formula & case & method & remark & result \\
\hline
Si(001)-2×1 with adsorbed H on all spectator sites & band of the Ge-Si stretch of SiH3 bonded to Ge (2 modes per cell) at the reacting site after the step Si2H6(g) → SiH3* + SiH3* (at the two atoms of one dimer (bare Ge and bare Ge)), computational cell 2.4 nm² in area & r2SCAN+rVV10 & the product may have lower forms & harmonic wavenumber (intensity-weighted mean) 351 cm-1; harmonic wavenumber with D in place of H 338 cm-1 \\
amorphous SiO2 slab bearing 4.1 OH per square nanometer of surface & band of the bend of OH bonded to Si (mixed with the Si-O stretch of OH bonded to Si; motion of the slab's own bonds; the 4th highest in wavenumber of 4 such; one mode per cell) at the reacting site before the step O-H* + Hf(NEtMe)4 → O-Hf(NEtMe)3* + HNEtMe, computational cell 1.5 nm² in area & r2SCAN+rVV10 & such values missed their lab check in r2SCAN+rVV10; one small patch, and a learned potential made the glass; less sure, as it couples to atoms that were held & harmonic wavenumber 832 cm-1 \\
beta-trisilicon tetranitride & vacancy on the N sublattice paired with C at the Si position, charge +1, Cs symmetry, local vibrational mode: the 2nd highest of 2 & HSE06 at r2SCAN's lattice & - & harmonic wavenumber 1240 cm-1 \\
4H-carborundum & H interstitial paired with a vacancy on the C sublattice, 4H polytype, charge 0, Cs symmetry, local vibrational mode: the highest of 2, mainly a stretch of Si-H & PBEsol at r2SCAN's lattice & rough, as the stretch pulls hard on its neighbours & harmonic wavenumber (96-site cell, one k-point) 1434 cm-1 \\
monoclinic hafnium(IV) oxide & H interstitial paired with the F interstitial, charge +1, C1 symmetry, local vibrational mode: the 3rd highest of 3, a bend or wag of H across its bond to O & RPBE at r2SCAN's lattice & may lie within the host's longitudinal optical band & harmonic wavenumber 808 cm-1 \\